crystal & symmetry & case & theory & computed smallest direct gap [eV] & directionally averaged hole effective mass (harmonic mean) [mₑ] & strain energy E$_{s}$ [meV per atom] & average in-plane normal stress (+ tensile, − compressive) [GPa] \\
\hline
Zn$_{3}$SeTe$_{2}$ & C222 & (001) biaxial strain, ε$_{∥}$ = +1.5%, ε$_{⊥}$ = 0 & HSE06 & 1.026 & 0.310 & 3.799 & 1.788 \\